Co3Ti4W (space group P4/mmm, no. 123)
functional: PBEsol
bulk modulus: 195 GPa

AsGaIn4P4 (space group Imm2, no. 44)
functional: PBEsol
longitudinal speed of sound in a polycrystal: 4.786 km/s
transverse speed of sound in a polycrystal: 2.619 km/s
elastic Debye temperature: 298.2 K